ordered Ta0.5Nb1.5VC3 [C2/m], (100) facet, 9.2 Å slab
functional: DFT-LDA
remark: doubtful: it includes the strain energy of another functional's geometry
E_surf: 3.52 J/m2

IrCu [P4/mmm], (110) surface, 15.0 Å film
functional: DFT (PBE)
remark: doubtful: it includes the strain energy of another functional's geometry
E_surf: 2.08 J/m2

β-brass (CuZn), (110) facet, 10.3 Å slab
functional: DFT (PBEsol)
E_surf: 1.40 J/m2

fcc Ag, (001) facet, 6.1 Å slab
functional: DFT (PBEsol)
E_surf: 1.14 J/m2
expt.: Ag (Fm-3m): mean surface energy 1.12 J/m² (solid at melting point)

Al5InSb6 [P31m], (10-10) surface, 19.6 Å film
functional: DFT-LDA
E_surf: 0.63 J/m2

CuTe2I [P2_1/c], (110) facet, 8.0 Å slab
functional: RPBE
remark: doubtful: it includes the strain energy of another functional's geometry
E_surf: 0.08 J/m2

α-Ti [P6_3/mmc], (0001) facet, 9.3 Å slab
functional: MACE-MPA-0 (machine-learned potential)
E_surf: 1.87 J/m2
expt.: Ti (P63/mmc): mean surface energy 1.7 J/m²

body-centered cubic Au, (110) facet, 4.6 Å slab
functional: r2SCAN meta-GGA
remark: doubtful: it includes the strain energy of another functional's geometry
E_surf: 0.86 J/m2
expt.: Au (Fm-3m): mean surface energy 1.39 J/m² (polycrystal)